Computed values

Within hybrid DFT (HSE06), an O vacancy near the interface of SiO2 on Si(110) (4.3 Å into the amorphous SiO2 from interface 1, at a site bonded to 2 Si) (remark: one site in one model; this method missed its lab check) is found to have a Hubbard U of the defect level, U_eff, with q = +1 as the middle charge state of -2.09 eV.
Within TASK, Sn_Ga point defect close to the interface of amorphous HfO2 on amorphous InGa3Zn2O8 (0.4 Å into the amorphous InGa3Zn2O8 from interface 2, at a site bonded to 4 O) (remark: one site in one model; not converged with the cell's size; the same calculation in HSE06 missed its lab check) is found to have a Hubbard U of the defect level, U_eff, with q = 0 as the middle charge state of -0.53 eV.
Within TASK, interstitial C close to the interfaces between SiO2 and both polar basal faces of 4H-SiC (model 3) (0.6 Å into the amorphous SiO2 from interface 2, the C face, (000-1), of 4H-SiC against SiO2, bonded to 1 C + 1 O at charge +2, bonded to 1 C + 1 H + 2 Si at charge -2) (remark: one site in one model; includes a wider rearrangement of the stack; the defect moves or rebonds away from this site; not converged with the cell's size; the same calculation in HSE06 missed its lab check) is found to have a Hubbard U of the defect level, U_eff, with q = +1 as the middle charge state of 0.43 eV and a Hubbard U of the defect level, U_eff, with q = 0 as the middle charge state of 1.18 eV.
Within hybrid DFT (HSE06), extra O atom at an interstitial site near the amorphous SiO2/amorphous InGaZnO4 interface (5.7 Å into the amorphous InGaZnO4 from interface 1, bonded to 1 In + 1 O + 1 Zn at charge +2, bonded to 2 Ga + 1 In + 1 Zn at charge -2) (remark: one site in one model; the defect moves or rebonds away from this site; not converged with the cell's size; an unsure charge correction; its depth differs with its charge; this method missed its lab check) is found to have a Hubbard U of the defect level, U_eff, with q = +1 as the middle charge state of -0.41 eV.
Hf on Al's site near the interface of amorphous HfO2 on amorphous Al2O3 (0.4 Å into the amorphous Al2O3 from interface 1, at a site bonded to 5 O) was studied in HISS (remark: one site in one model; not converged with the cell's size; the same calculation in HSE06 missed its lab check), where its Hubbard U of the defect level, U_eff, with q = 0 as the middle charge state equals 0.12 eV.
Within DFT (r2SCAN), interstitial O in loosely packed, low-density amorphous InGaZnO4 (4.75 g/cm³) (at a site where it rests at charge 0 as a peroxide ion, with O bonded to In at 2.17 Å, In at 2.25 Å, and O bonded to Zn at 2.09 Å, In at 2.16 Å) (remark: a learned potential made the glass; not checked against measurements, and a related check on crystals missed; a single hole may be bound too weakly; one site in one model; includes a lasting rearrangement of the glass) is found to have an effective correlation energy U of -0.48 eV.
Within HISS, extra O atom at an interstitial site near the amorphous HfO2/amorphous In2O3 interface (0.3 Å into the amorphous HfO2 from interface 2, bonded to 1 Hf + 2 O at charge +2, bonded to 3 Hf at charge -2) (remark: one site in one model; the same calculation in HSE06 missed its lab check) is found to have a Hubbard U of the defect level, U_eff, with q = +1 as the middle charge state of -0.80 eV.
Within hybrid DFT (HSE06), interstitial H close to the a-SiO2/(-201)-oriented β-Ga2O3 interface (1.6 Å into the amorphous SiO2 from interface 2, bonded to 1 O at charge +1, bonded to 1 Ga at charge -1) (remark: one site in one model; the H stays a proton, with its electrons on the stack's own atoms; its depth differs with its charge; this method missed its lab check) is found to have a Hubbard U of the defect level, U_eff, with q = 0 as the middle charge state of -4.36 eV.
a near-interface V_As at the cation-terminated In0.5Ga0.5As(001)/Al2O3 interface (7.9 Å into the In0.5Ga0.5As from interface 1, the upper cation-terminated (001) face of In0.5Ga0.5As against Al2O3, at a site bonded to 2 Ga + 2 In) was studied in TASK (remark: one site in one model; the defect moves or rebonds away from this site; not converged with the cell's size; the same calculation in HSE06 missed its lab check), where its Hubbard U of the defect level, U_eff, with q = -2 as the middle charge state equals -0.16 eV.
N_O near the SiO2/GaN polar-face interfaces (6.0 Å into the amorphous SiO2 from interface 2, the N face, (000-1), of GaN against SiO2, at a site bonded to 2 Si) was studied in TASK (remark: one site in one model; includes a wider rearrangement of the stack; not converged with the cell's size; the same calculation in HSE06 missed its lab check), where its Hubbard U of the defect level, U_eff, with q = +2 as the middle charge state equals 0.81 eV and its Hubbard U of the defect level, U_eff, with q = +1 as the middle charge state equals -0.94 eV.
Within HISS, extra In atom at an interstitial site near the amorphous HfO2/amorphous InGaZn4O7 interface (2.7 Å into the amorphous HfO2 from interface 1, bonded to 5 O at charge +3, bonded to 2 Hf + 3 O at charge +1) (remark: one site in one model; not converged with the cell's size; the same calculation in HSE06 missed its lab check) is found to have a Hubbard U of the defect level, U_eff, with q = +2 as the middle charge state of -2.26 eV.
near-interfacial V_O in an amorphous Y2O3/SiO2 bilayer, both layers amorphous (4.3 Å into the amorphous Y2O3 from interface 1, at a site bonded to 3 Y) was studied in HISS (remark: one site in one model; a lower structure may be missing; the same calculation in HSE06 missed its lab check), where its Hubbard U of the defect level, U_eff, with q = +1 as the middle charge state equals 0.64 eV.